DFT results

Formula & Symmetry & System & Theory & Result \\
\hline
CrGe & P6/mmm & - & PET-OMat-S (machine-learned potential) & V/N 15 Å^3/atom \\
Cr12 Fe1 Ru2 & I4/m, #87 & - & DFT (PBEsol) & calculated E_gap 0.0 eV \\
Ba1 Bi1 O3 & P-1, #2 & point defect Pb_Bi (site 2 of 2), substitution level 1/6 & PET-OMAD-S (machine-learned potential) & substitution energy E_sub 0.8 eV \\
Sb2 Te1 Y3 & - & (10-10) slab, t_film ≈ 11 Å, surface ∥ parent {211}_cubic, outermost Y → Lu & HISS & electronic density of states near the Fermi level (within about 0.2 eV) 0.503 states/eV per atom \\